Computed values

Within r²SCAN+rVV10, a surface Rh atom (bonded to H and 9 Rh; level with the adsorbate-free surface's top heavy atom; one of 6 alike) beside reacted GeH4 (split into GeH (on Rh) and 3 × H (on Rh)) on uncovered (111) face of rhodium (surface coverage 1.01 nm⁻²) (remark: other products may be lower) is found to have a Rh-H bond distance of 1.88 Å, a smallest bonded Rh–Rh distance of 2.61 Å and a Rh-Rh bond length (max) of 2.72 Å.